Computed values

- bare (110)-oriented GaAs substrate, etch step *GaF + F2(g) → *GaF-F + F (on 1 As), where F is shared with Ga (F2 splitting its F-F bond; once the site has reacted with 1 F2), in-plane cell area of 1.35 nm²: r2SCAN+rVV10 length of the new Ga-F bond in the product 2.03 Å